Within DFT (PBEsol), monoclinic Cs2Ga2As2O (C2/m) is found to have a B0 of 30 GPa.
rhombohedral lead tin telluride Pb3SnTe4 (R-3m) was studied in DFT (PBEsol), where its B0 equals 45 GPa.